Crystal; Space group; Case; Theory; Remark; Result
Bi2Sb4S3Te6; Cm; sheet, 2 layers; r2SCAN+D3(BJ); doubtful; CBM depth below vacuum 4.6 eV
IrRh4 (10-11) surface; R-3m, #166; 4.6 Å thick film; N12; doubtful: it includes the strain energy of another functional's geometry; surface energy per unit area 2.7 J m⁻²